Calculated properties

Q: What does DFT-r2SCAN give for a Ga atom (bonded to 4 O; 3.89 Å from the defect) at an O vacancy holding two H (charge +2; as one H on metal and a hydroxyl; the missing O was bonded to 2 In and 1 Ga; nearest metals Ga at 1.7 Å, In at 2.0 Å, In at 2.4 Å, Ga at 3.3 Å and Zn at 3.8 Å) in low-density amorphous structure of InGaZnO₄ at 4.75 grams per cubic centimetre (remark: not checked against measurements; a learned potential made the glass; without the cell's charged background, about 0.2 eV higher per unit of positive charge; with the core hole its sign may differ)?
A: The Ga 1s binding energy shift without final-state effects, relative to the Ga average in the defect-free film is 0.19 eV and the defect-induced initial-state shift in the Ga 1s binding energy of the same atom is 0.15 eV.

Task: estimate the rev-vdW-DF2 result for RuH(PF2)2 adsorbed on Ru(0001) (remark: some starts fell apart, so it may be short-lived).
Answer: net QTAIM charge on the adsorbate -0.43 e, ΔΦ upon adsorption (1 adsorbate per 1.02 nm²) 0.29 eV and top harmonic vibrational frequency of the adsorbed species 1332 cm⁻¹

Task: estimate the ωB97M-V without VV10//ωB97X-D3(BJ) result for gaseous OsCl4 (name: osmium tetrachloride) (remark: not checked against measurements; a ground state's spin is unsure).
Answer: static isotropic electronic polarizability α_iso 15.5 Å3

Task: estimate the PBEsol on r²SCAN geometries result for silver substituting for tungsten (AgW) in tungsten silicide (WSi₂) (#139) (rich limits set by the pure elements or spontaneous vacancies, ignoring other compounds) (remark: not checked against measurements; may not be converged with the cell's size).
Answer: solution energy of Ag under W-rich conditions, relative to bulk Ag 3.78 eV and solution energy of Ag under Si-rich conditions, relative to bulk Ag 2.44 eV

Task: estimate the rev-vdW-DF2//r²SCAN+rVV10 result for the reaction GeH2(g) + H* → GeH3* (insertion in a surface bond) at a surface Si atom on hydrogen-covered silicon (001) 2×1 surface (2.36 nm² cell) (remark: not checked against measurements).
Answer: E_a (relative to the adsorbed state) 0.24 eV, ΔE_TS with reactants at infinite separation as reference -0.71 eV and reverse barrier height E_b,rev 1.28 eV

Q: What does ωB97M-V/C-PCM//B3LYP-D4 give for the aqueous cleavage of the Si-N bond of Si(NHSiH3)(OH)2-NHSiH3 (a cluster model of silicon nitride) by F⁻ (3 further explicit waters, etchant at 1 mol/L, associative path) (remark: this method missed its lab check; the change with temperature is unreliable; ωB97M-V's Si-N barriers are far below those from measured etch rates)?
A: The log10 of the Eyring rate constant per bond (s⁻¹) at 80 °C and 1 M etchant is 0.9.

Q: What does r²SCAN on r²SCAN+rVV10 geometries give for a C atom (in C5H8O2; bonded to H and 2 C) of reacted acetylacetone (enol) (turned into C6H11O2 (with CH3 from the slab, on Si)) on CH₃-functionalized α-cristobalite SiO₂(101) with 4.9 Si–CH₃ sites/nm² (coverage 0.61 per nm²) (remark: other products may be lower)?
A: The Bader effective charge of carbon in the ground state is 0.20 e, the Bader atomic charge q(C) in the core-hole final state, hole charge counted is -1.23 e and the adsorbate Bader electron gain in the core-hole state (overstates charge transfer) is 0.21.

Q: What does r²SCAN+rVV10 give for initially bare Pd(110), after adsorbing 4.7 Cl per nm² (0.86 nm² cell) (remark: from a provisional projection; its electronic state is in doubt; r2SCAN+rVV10's magnetism here may be an artefact)?
A: The mean Cl-Pd ICOHP for added chlorine bonded to 2 Pd is -1.93 eV and the mean chlorine–palladium bond order (ICOBI) for added chlorine bound to 2 Pd is 0.29.

Q: What does RPA@PBEsol//r²SCAN+rVV10 give for the reaction HCl(g) → HCl(surface, split or whole) on amorphous Al₂O₃ with 2.7 HCl nm⁻² adsorbed on the clean surface (1.11 nm² cell) (remark: not checked against measurements; a rebuilt layer, which a real surface needn't reach; one patch of a glass that a learned potential made)?
A: The mean ΔE_rxn from zero up to this coverage is -1.83 eV.

Q: What does rev-vdW-DF2//r²SCAN+rVV10 give for 2,2,6,6-tetramethyl-3,5-heptanedione (enol) adsorbed on 4H-SiC(0001), with one OH on each top Si atom (coverage 0.56 per nm², intact) (remark: not checked against measurements; an idealized termination)?
A: The adsorption energy, negative when adsorption is favourable is -0.65 eV.

Task: estimate the HSE06-D3(BJ)//r²SCAN+rVV10 with a ωB97M-V cluster correction result for the etch step (*N)2(*NH)SiBr + HF(g) → (*N)2SiBrF···*NH2 (HF adding across the Si-N back bond (to *NH)) on β-Si₃N₄(0001) (NH₂: 6.0 nm⁻², NH: 6.0 nm⁻²) (1.50 nm² cell) (remark: not checked against measurements).
Answer: reactant adsorption energy (negative if bound) -0.63 eV

Q: What does DFT-r2SCAN give for an O atom (bonded to 2 In and 2 Ga; 3.37 Å from the defect) at an O vacancy holding one H (charge -1; as H on metal; the missing O was bonded to 2 In and 2 Ga; nearest metals In at 1.5 Å, Zn at 1.7 Å, In at 2.3 Å, Ga at 2.8 Å and Ga at 3.7 Å) in amorphous In-Ga-Zn oxide (In:Ga:Zn = 4:2:3) (remark: not checked against measurements; a learned potential made the glass; metals trap two of the electrons, and in HSE06 such forms are almost never as stable as charge +1; without the cell's charged background, about 0.2 eV higher per unit of positive charge; with the core hole its sign may differ)?
A: The O 1s binding energy shift without final-state effects, relative to the O average in the defect-free film is 0.55 eV and the defect-induced initial-state shift in the O 1s binding energy of the same atom is -0.01 eV.

Q: What does PBE0-D3(BJ)/SMD//B3LYP-D4 with no outer waters give for the ligand-exchange equilibrium [RuO(OH)₄] + HF ⇌ [RuO₂F(OH)(H₂O)] + H₂O in water (remark: not checked against measurements, and ωB97M-V/SMD's mean absolute error on binding constants is 8.1 log units)?
A: The log K at 25 °C is -1.2.

Task: estimate the HSE06 ΔSCF result for an N atom (bonded to 3 Si at 1.70 to 1.79 Å; 3.3 Å from the defect's centre; 3.7 Å into the amorphous Si3N4 from the interface) at an N vacancy (charge 0; spin moment 1 μB; 5.8 Å into the amorphous Si3N4 from the interface) in a stack of SiO₂/Si₃N₄ stack (remark: atoms' shifts narrowly missed their lab check; one small model of the interface; the mean of any spin-split line; atoms move off their sites).
Answer: N 1s BE shift (reference: mean peak position inside the amorphous Si₃N₄, defect absent) -0.31 eV

Task: estimate the r²SCAN+rVV10 result for the reaction MoO2Cl2 → MoO2Cl* + Cl* at a full inhibitor layer of trichloro(propyl)silane (bound by Si(nPr)Cl3 → SiC3H7Cl2* + Cl*; 1.7 per nm²), less one molecule per cell, on bare TiN(100) slab (1.78 nm² cell) (remark: not checked against measurements; its electronic state is in doubt).
Answer: ΔE‡ relative to the separated reactants -3.21 eV, activation energy E_a referenced to the adsorbed state 1.10 eV, shift of the transition-state energy by the inhibitor, inhibited less uninhibited surface, each at its best site 0.74 eV and energy change of reaction from isolated reactants to adsorbed products -3.38 eV

Q: What does harmonic transition-state theory on optB88-vdW//rev-vdW-DF2 give for SiCl₂I₂* dissociation into SiClI₂* and Cl* on the Si-terminated C49-TiSi₂(021) surface (a < c < b) (remark: the same calculation in rev-vdW-DF2 missed its lab check on barriers; the surface itself rearranges; an adsorbate has partly split; a lower path, on which other bonds change too, may exist)?
A: The common logarithm of the rate constant of the back reaction in s⁻¹ per site, at 300 °C and unit coverages is -3.1.

Q: What does scalar-relativistic r²SCAN give for an isolated pair of neutral La and Tl atoms (lowest electronic state found)?
A: The energy of the next electron configuration found above the lowest at 0.7 Å separation is 0.42 eV, the energy of the next electron configuration found above the lowest at 0.8 Å separation is 0.34 eV, the energy of the next electron configuration found above the lowest at 0.9 Å separation is 0.12 eV, the energy of the next electron configuration found above the lowest at 1 Å separation is 0.02 eV, the energy of the next electron configuration found above the lowest at 1.1 Å separation is 0.70 eV and the energy of the next electron configuration found above the lowest at 1.2 Å separation is 1 eV.

Q: What does HSEsol give for lead substituting for hafnium (PbHf) in baddeleyite-type hafnium dioxide (in its lowest form at each charge) (remark: not checked against measurements)?
A: The lowest eigenvalue of the elastic dipole tensor in charge state 0 (positive for lattice expansion) is 3.5 eV, the intermediate eigenvalue of the elastic dipole tensor in charge state 0 (positive for lattice expansion) is 5.8 eV and the largest eigenvalue of the defect force-dipole tensor at charge 0 (positive when the defect expands the lattice) is 7.0 eV.

Task: estimate the harmonic transition-state theory on r²SCAN+rVV10//rev-vdW-DF2 result for the elementary step C₂H₅* → CH₃CH* + H* on Si-terminated MoSi₂(101̄1) (hexagonal phase) (remark: the same calculation in rev-vdW-DF2 missed its lab check on barriers).
Answer: log10 of the forward rate coefficient in s⁻¹ at 200 °C 4.8, log10 of the forward rate coefficient in s⁻¹ at 300 °C 6.1, log10 of the forward rate coefficient in s⁻¹ at 400 °C 7.0 and common logarithm of the rate constant of the back reaction in s⁻¹ per site, at 300 °C and unit coverages 4.7

Task: estimate the RPBE result for barium titanium oxide (BaTiO₃) (#99) (tetragonal perovskite structure, in tension along [001], other stresses relaxed) (remark: not checked against measurements; in r2SCAN the structure is unstable, or nearly so, even before it's strained; another distortion may set in much earlier; the functionals may not fail in the same way; earlier instabilities weren't tested).
Answer: engineering tensile strain at peak stress 40 %

Task: estimate the rev-vdW-DF2 result for the SiHCH₃* → CH₃* + SiH* reaction on silicon-terminated MnP-type RhSi(011) (axes b < a < c).
Answer: C–Si distance in the transition state, breaking bond 2.21 Å, magnitude of the imaginary frequency at the transition state in the rigid-slab approximation 212 cm⁻¹, net QTAIM charge on the adsorbate in the transition state 0.27 e and E_ZPE(TS) − E_ZPE(IS) -0.04 eV

Q: What does optB88-vdW//rev-vdW-DF2 give for the reaction MoCp(CO)2(NO)(g) + 1/4 CH3CH(CH3)OH(g) → Mo(s) + 1/4 CH3C(CH3)O(g) + 11/8 CH2CHCCH(g) + 3/2 CO2(g) + 1/2 N2(g) (remark: this method missed its lab check, putting depositions too far uphill)?
A: The reaction energy without zero-point or thermal corrections is 1.68 eV, the reaction free energy ΔG(T = 200 °C, p_i = 1 bar for each gas) is -0.29 eV, the reaction free energy ΔG(T = 300 °C, p_i = 1 bar for each gas) is -0.66 eV and the reaction free energy ΔG(T = 400 °C, p_i = 1 bar for each gas) is -1.04 eV.

Task: estimate the LAK on r²SCAN geometries result for an In atom (bonded to 5 O; 3.92 Å from the defect) at interstitial H (charge -1; as H on metal; nearest metals In at 1.9 Å, In at 2.1 Å, In at 2.9 Å, In at 3.2 Å and In at 3.7 Å) in In-Ga-Zn oxide (amorphous, 3:1:1 metal atomic ratio) (remark: such values missed their lab check, which had only other elements; a learned potential made the glass; usually not the lowest form at this charge; includes a lasting rearrangement of the glass).
Answer: ¹¹⁵In quadrupole coupling C_Q (eQV_zz/h) -164 MHz

Q: What does r²SCAN+rVV10 give for anatase TiO2 with 1 Hf for Ti in 8 formula units ((001) film at +2% biaxial strain, space group P2, the ideal anatase cell's axes a ≤ b) (remark: not checked against measurements; includes local shifts around the defects)?
A: The mean Ti polar displacement along the a axis is 0.007 Å, the site-averaged Ti polar displacement δ_b is 0.007 Å and the average c-axis polar displacement of titanium atoms is 0.000 Å.

Task: estimate the HSE06 on r²SCAN+rVV10 geometries result for Dy-doped wurtzite AlN with Dy on 33.3% of cation sites (stress-free, one quasi-random Al32Dy16N48 cell, uniform polarization reversal through the layered hexagonal structure) (remark: not checked against measurements).
Answer: polarization switching barrier 221.6 meV per formula unit

Q: What does HSE06 on r²SCAN+rVV10 geometries give for t-phase HfO₂ (space group P42/nmc) with 12.5 cation% Y and 12.5 cation% Ta (stress-free, one quasi-random Hf24Y4Ta4O64 cell) (remark: not checked against measurements)?
A: The computed band-gap energy (counting any defect levels) is 5.41 eV.

Task: estimate the RPBE//rev-vdW-DF2 result for the decomposition of surface-bound Rh(CH₃C(O)CHC(CH₂)O)(acac) to adsorbed rhodium mono(acetylacetonate) and adsorbed CH₃C(O)CHC(CH₂)O on the rhodium (111) surface (acac: acetylacetonate) (remark: DFT didn't follow the whole path).
Answer: E_TS − E_IS, with the adsorbed reactant as initial state 1.07 eV

Task: estimate the RPBE on rescaled r²SCAN geometries result for a free-standing 1.5 nm diameter [100] nanowire of NiSi (Pnma) (76 atoms per repeat, as Ni38Si38, 300 K, current along the wire) (remark: not checked against measurements; the k-mesh may miscount a channel).
Answer: G_ball 7.58 G₀, ballistic conductance per unit area 0.322 ×10¹⁵ S/m², ratio of ballistic conductance per cross-sectional area to that of the bulk 0.505 and conductivity normalised by its bulk value at the same constant τ 0.344

Q: What does ωB97X-D3(BJ) give for the transition state of the gas-phase reaction CoCp(CO)2 + C6H5OH → Co(OC6H5)(CO)2 + CpH (singlet path; second reactant: a molecular model of a phenolic hydroxyl; surface modeled: an oxidised carbon mask, or a resist)?
A: The magnitude of ν_imag is 963 cm⁻¹ and the Hirshfeld fragment charge (first reactant) is 0.07 e.

Q: What does CCSD(T)//ωB97X-D3(BJ) give for gaseous Mg(SH) (name: (sulfanyl)magnesium) (remark: not checked against measurements)?
A: The vertical IE is 7.29 eV, the IE_ad is 7.27 eV, the vertical EA is 1.37 eV, the EA_ad is 1.47 eV and the negative-ion vertical detachment energy is 1.54 eV.

Q: What does HSE06 (relaxed in HSE06) give for N on O's site in amorphous In-Zn oxide (In:Zn = 5:1) (at an O site originally bonded to In at 2.04 Å, In at 2.07 Å, In at 2.11 Å) (remark: a learned potential made the glass; not checked against measurements, and a related check on crystals missed; the RPA puts such levels lower in energy; one site in one model)?
A: The transition level (+1/-1) below E_c is -0.08 eV.

Q: What does LAK on r²SCAN geometries give for a Ga atom (bonded to 5 O and 1 H; to 4 O without the defect; 1.70 Å from the defect) at an O vacancy holding one H (charge -1; as H on metal; the missing O was bonded to 3 Ga; nearest metals Ga at 1.3 Å, Ga at 2.0 Å, Ga at 2.4 Å, Ga at 3.0 Å and Ga at 3.5 Å) in amorphous Ga-Zn-O with Ga:Zn = 5:1 (remark: such values missed their lab check; a learned potential made the glass; metals trap two of the electrons, and in HSE06 such forms are almost never as stable as charge +1)?
A: The NQCC C_Q for Ga-71 is -22.6 MHz.